DFT results

Compound; Symmetry; System; Theory; Remark; Result
AlN2Ti; I41/amd; Sn interstitial (Sn_i), ordered alloy; PBEsol on r2SCAN geometries; "not checked against measurements; a lower, disordered structure isn't counted; it pushes an atom of Al off its site"; Sn defect formation energy (reference: elemental bulk Sn) 14.00 eV
titanium aluminide (TiAl); P4/mmm; F at a vacancy trap on the Ti sublattice, F coordinated by 4 Ti, one Al displaced from its lattice site onto the Ti sublattice, vacancy formation energy included, F from HF releasing H2, elemental Ti reference; RPBE on rescaled r2SCAN geometries; "not checked against measurements; run without spin, though r2SCAN would give the crystal moments"; "solution energy without ZPE correction 1.97 eV; energy of dissolution (r2SCAN ZPVE included) 1.92 eV"
interstitial Cd solute atom in hydrogenated amorphous silicon carbonitride SiCN:H (39% H); -; q = +1, E_F = E_g/2 above the VBM, average of the lowest-energy sites of all cells; r2SCAN meta-GGA; "not checked against measurements; the glass is a bond-switching model; the glass settled further in some cells"; "solution energy with respect to elemental bulk Cd 2.31 eV; insertion energy relative to an isolated Cd atom 1.24 eV"
amorphous hydrogenated silicon carbonitride (a-SiCN:H) containing 21 at.% hydrogen (Si46N32C26H28 model); -; one Cl2 molecule, lowest-energy interstitial site of one cell, centre 1.77 Å from the nearest pristine host atom, shortest contact with the host Cl···H 1.93 Å; rev-vdW-DF2 on r2SCAN+rVV10 geometries; "not checked against measurements; the glass is a bond-switching model; for the intact gas, which may also react with the glass"; solution energy E_sol (gas-phase reference, negative = bound) 0.80 eV